loss of one F atom from adsorbed MoOF4 to the Mo(110) surface, leaving MoOF3* and F*, at a CO precoverage of 10.7 per nm², 1.12 nm² cell by rev-vdW-DF2 (remark: this method missed its lab check on clean surfaces' barriers; any barrier to entering the layer is left out) => transition-state energy referenced to the vapour-phase reactant -0.54 eV
the reaction Ni(tmeda)Cl2* → Ni(CH3N(CH2)CH2CH2N(CH3)CH3)Cl2* + H* on Al/Ni-terminated NiAl(110) precovered with 21.9 Ni per nm², 1.64 nm² cell, tmeda: tetramethylethylenediamine by r2SCAN+rVV10//rev-vdW-DF2 (remark: the same calculation in rev-vdW-DF2 missed its lab check on clean surfaces' barriers; may include the slab's own magnetism; the program warned about an electronic state; may be bound too weakly, as this method favours another spin) => transition-state energy referenced to the vapour-phase reactant -1.58 eV, coverage-induced shift of the transition-state energy from its clean-surface value, both relative to the gas phase -1.44 eV
reaction chd* → cyclo[CH2CHCHCHCHCH]* + H* on Ru(0001) precovered with 1.9 chd per nm², 1.59 nm² cell, chd: 1,3-cyclohexadiene by RPBE//rev-vdW-DF2 (remark: any barrier to entering the layer is left out) => transition-state energy referenced to the vapour-phase reactant 0.27 eV
the reaction CH3CH2OH* → CH2CH2OH* + H* on Rh(111) precovered with 1.3 hfac per nm², 1.57 nm² cell, hfac: hexafluoroacetylacetonate by rev-vdW-DF2 (remark: this method missed its lab check on clean surfaces' barriers; any barrier to entering the layer is left out) => transition-state energy referenced to the vapour-phase reactant -0.55 eV
surface reaction CH3CH2I* → CH3CHI* + H* over Ir(111) at a Me-amd coverage of 2.5 per nm², 1.61 nm² cell, Me-amd: N,N'-dimethylacetamidinate by r2SCAN+rVV10//rev-vdW-DF2 (remark: the same calculation in rev-vdW-DF2 missed its lab check on clean surfaces' barriers; any barrier to entering the layer is left out) => transition-state energy referenced to the vapour-phase reactant 0.02 eV
MoO2Cl2(ads) → MoOCl2(ads) + O(ads) on MoSi2(112) (tetragonal, Si termination, Cl precoverage 8.1 nm⁻²), 1.24 nm² cell by rev-vdW-DF2 (remark: this method missed its lab check on clean surfaces' barriers; the layer has a lower arrangement that the search missed; the surface itself rearranges; the layer rearranges into a higher form than its reference, and a lower one may exist; may include a further rebuilding of the surface; any barrier to entering the layer is left out) => transition-state energy referenced to the vapour-phase reactant -0.75 eV